First-principles data

Q: What does MACE-MPA-0+D3(BJ) (machine-learned potential) give for I₂LaO₂Y in No. 74?
A: The formation energy is -3.06 eV/atom.